{"compound": "Cs₂HfVBr₆ (cesium hafnium vanadium bromide)", "space_group": "P3̄m1", "method": "PET-OMat-S (machine-learned potential)", "second-order elastic constant C44 [GPa]": 8.71, "ν (Hill average)": 0.251, "polycrystalline P-wave velocity [km/s]": 2.223, "aggregate shear-wave velocity VS [km/s]": 1.282, "Debye temperature ΘD from the average sound velocity [K]": 131.4}
{"compound": "GaYN₂ (gallium yttrium nitride)", "space_group": "P3m1", "method": "PET-OMAD-S (machine-learned potential)", "second-order elastic constant C44 [GPa]": 30.39, "ν (Hill average)": 0.376, "polycrystalline P-wave velocity [km/s]": 5.794, "aggregate shear-wave velocity VS [km/s]": 2.582, "Debye temperature ΘD from the average sound velocity [K]": 354.6}
{"compound": "Ti₃Ta₃Al₂C₄ (titanium tantalum aluminum carbide)", "space_group": "P3m1", "method": "MACE-MPA-0 (machine-learned potential)", "second-order elastic constant C44 [GPa]": 125.9, "ν (Hill average)": 0.230, "polycrystalline P-wave velocity [km/s]": 6.556, "aggregate shear-wave velocity VS [km/s]": 3.881, "Debye temperature ΘD from the average sound velocity [K]": 545.3}
{"compound": "body-centered cubic Sr", "method": "revPBE", "second-order elastic constant C44 [GPa]": 12.03, "ν (Hill average)": 0.309, "expt.": "Sr (fcc, Fm-3m): Poisson's ratio = 0.28 (polycrystal, derived from measured elastic moduli)"}
{"compound": "Ba₂PbO₄ (barium lead oxide)", "space_group": "I4/mmm", "system": "on the lattice of Ba2SnO4", "method": "CHGNet 0.3.0 (machine-learned potential)", "second-order elastic constant C44 [GPa]": 27.35, "ν (Hill average)": 0.373, "polycrystalline P-wave velocity [km/s]": 4.843, "aggregate shear-wave velocity VS [km/s]": 2.182, "Debye temperature ΘD from the average sound velocity [K]": 284.4}
{"compound": "PbFe2SnO6", "space_group": "R3", "method": "PET-OMat-S (machine-learned potential)", "second-order elastic constant C44 [GPa]": 42.43, "ν (Hill average)": 0.321, "polycrystalline P-wave velocity [km/s]": 5.298, "aggregate shear-wave velocity VS [km/s]": 2.718, "Debye temperature ΘD from the average sound velocity [K]": 389.9}
{"compound": "InGaAlN₃ (indium gallium aluminum nitride)", "space_group": "P3m1", "method": "PET-OMat-S (machine-learned potential)", "second-order elastic constant C44 [GPa]": 73.17, "ν (Hill average)": 0.262, "empirically predicted hardness HV [GPa]": 13.05, "polycrystalline P-wave velocity [km/s]": 6.980, "aggregate shear-wave velocity VS [km/s]": 3.964, "Debye temperature ΘD from the average sound velocity [K]": 561.5}
{"compound": "Sr3CdF8", "space_group": "Pm-3m", "method": "DFT (PBE)", "second-order elastic constant C44 [GPa]": 20.65, "ν (Hill average)": 0.332, "polycrystalline P-wave velocity [km/s]": 4.861, "aggregate shear-wave velocity VS [km/s]": 2.438, "Debye temperature ΘD from the average sound velocity [K]": 322.9}
{"compound": "wurtzite AlP", "method": "PET-OMat-S (machine-learned potential)", "second-order elastic constant C44 [GPa]": 39.18, "ν (Hill average)": 0.265, "empirically predicted hardness HV [GPa]": 6.997, "polycrystalline P-wave velocity [km/s]": 7.930, "aggregate shear-wave velocity VS [km/s]": 4.485, "Debye temperature ΘD from the average sound velocity [K]": 539.2, "expt.": "AlP (F-43m): Debye temperature = 687 K (300 K); AlP (zincblende, F-43m): Knoop hardness = 4.9 GPa"}
{"compound": "ordered Ga₀.₅Al₀.₅N", "space_group": "P4/mmm", "system": "on the lattice of ScAlN2", "method": "PET-OMat-S (machine-learned potential)", "second-order elastic constant C44 [GPa]": 201.9}
{"compound": "CdHgZnSe₃ (cadmium mercury zinc selenide)", "space_group": "P3m1", "method": "PBE+D3(BJ)", "second-order elastic constant C44 [GPa]": 11.60, "ν (Hill average)": 0.380, "polycrystalline P-wave velocity [km/s]": 3.390, "aggregate shear-wave velocity VS [km/s]": 1.493, "Debye temperature ΘD from the average sound velocity [K]": 166.1}
{"compound": "B2 MgSc", "space_group": "Pm-3m", "method": "DFT (PBEsol)", "second-order elastic constant C44 [GPa]": 56.61, "ν (Hill average)": 0.256}